PBEsol predicts that Ag4 Au1 Bi2 Cu1 Te8 (I4̄m2) (using the Ag₄CuAuV₂Te₈ cell parameters) has a theoretical band gap of 0.00 eV.